DFT results

crystal  case  method  remark  result
otherwise adsorbate-free Si(001)-2×1 at −1.5% in-plane strain  reaction SiH2* → SiH* + H* (decomposition of an adsorbed fragment; the group's H moves to a surface Si atom that is bonded to its site) bridging neighbouring atoms of two dimers in one row (Si and Si), cell cross-section 2.29 nm² parallel to the surface  r2SCAN+rVV10  a state with two lone dangling bonds may have a lower, spin-polarized form; its electronic state is in doubt  change in the calculated reaction energy on including ZPE -0.03 eV
otherwise clean Si0.5Ge0.5(001)-(2×1) coherently strained to Si (−2.0% strain)  reaction H* + H* → H2(g) (recombinative desorption) at neighbouring atoms of two dimers in one row (Ge-H and Ge-H), cell cross-section 2.36 nm² parallel to the surface  r2SCAN+rVV10  a state with two lone dangling bonds may have a lower, spin-polarized form; one random arrangement of the alloy  ΔZPE of reaction (to separated products) -0.14 eV